Computed values

defect complex of an oxygen vacancy and an added nitrogen atom near the a-HfO2/a-SiO2 heterointerface (2.0 Å into the a-HfO2 from interface 1) was studied in HSE06 (remark: one site in one model; a metastable level; this method missed its lab check), where its thermodynamic transition level ε(+2/+1) relative to the valence band maximum of amorphous HfO2 equals 1.52 eV, its thermodynamic transition level ε(+1/0) relative to the valence band maximum of amorphous HfO2 equals 1.83 eV and its thermodynamic transition level ε(0/-1) relative to the valence band maximum of amorphous HfO2 equals 1.18 eV.